optB88-vdW run on In3GaSe4 (Pm) finished: volume per atom = 30.0 Å^3/atom
r²SCAN run on HfSnO4 (Pnc2) finished: unit-cell edge length a = 5.218 angstrom, unit cell dimension b = 4.844 angstrom, unit-cell parameter c = 5.709 angstrom, ρ = 8.313 g/cm³, mean nearest-neighbour (NN) spacing = 2.029 angstrom, closest atom–atom distance = 2.011 angstrom
GGA-PBE run on PtPd(100) surface (C2/m), 9.1 Å thick finished: mean nearest-neighbour (NN) spacing = 2.764 angstrom, z_max − z_min of the slab's atomic positions = 6.914 angstrom, closest atom–atom distance = 2.753 angstrom
RPBE run on Ta2O5 (Cmmm), zirconium replacing tantalum, 1 out of 8 (remark: doubtful: it includes the strain energy of another functional's geometry) finished: substitutional energy = 0.48 eV
GGA-PBE run on Nb(001) surface, 13.2 Å thick finished: E_vac − E_F = 3.58 eV [experiment: work function = 4.02 eV (bcc, single crystal, (001) face)]
GGA-PBE run on rock-salt PbS finished: Voigt–Reuss–Hill shear modulus = 29.68 GPa, E_VRH = 74.91 GPa, c11 = 122.5 GPa, c12 = 17.52 GPa, c44 = 19.87 GPa, Voigt-Reuss-Hill Poisson ratio ν_VRH = 0.262 [experiment: shear modulus = 34.3 GPa (isotropic-solid value), Young's modulus = 70.2 GPa (300 K, from measured sound speeds, ultrasonic pulse-echo), C11 = 127 GPa (galena, single crystal, 298 K), C12 = 29.8 GPa (300 K), C44 = 24.8 GPa (cubic), Poisson's ratio = 0.28 (300 K, ultrasonic pulse-echo)]
r2SCAN+D3(BJ) run on Mo4S3Se5 (P3m1) finished: unit-cell edge length a = 3.251 angstrom, unit-cell parameter c = 25.52 angstrom
GGA-PBE run on TaNbN2(11-20) surface (P-6m2), 8.9 Å thick (remark: doubtful: it includes the strain energy of another functional's geometry) finished: surface energy γ = 2.56 J/m^2
GGA-PBE run on In2AsSb (P-4m2), neutral antimony vacancy defect, periodic cell with 32 atoms finished: mean radial displacement of the defect's first coordination shell (positive outward) = -0.427 angstrom, largest displacement magnitude among host-lattice atoms = 0.618 angstrom
GGA-PBE run on cryolite-type Na3ScCl6(010) surface, 10.8 Å thick finished: mean nearest-neighbour (NN) spacing = 2.549 angstrom, z_max − z_min of the slab's atomic positions = 9.926 angstrom, closest atom–atom distance = 2.382 angstrom
PBE+D3(BJ) run on WTiS2Te2 (P-6m2), neutral titanium-on-tellurium antisite, periodic cell with 24 atoms finished: mean radial displacement of the defect's first coordination shell (positive outward) = -0.097 angstrom, largest displacement magnitude among host-lattice atoms = 0.237 angstrom
GGA-PBEsol run on ZrSnTi2Se8, two-dimensional crystal finished: E_mix (reference: ZrTiSe4 and SnTiSe4 sheets of the same type) = 15.78 meV/atom